Calculated properties

the reaction Al(dmap)I* → Al(dmap)* + I* on Al/Cu-terminated θ-CuAl2(101) (dmap: 1-dimethylamino-2-propoxide) was studied in rev-vdW-DF2, where its Al-I bond length in the transition state (breaking bond) equals 3.40 Å, its ν‡ (magnitude of the imaginary frequency, fixed slab) equals 49 cm^-1, its q_ads(TS), net Bader charge equals -0.20 e and its zero-point energy correction to the forward activation energy equals -0.02 eV.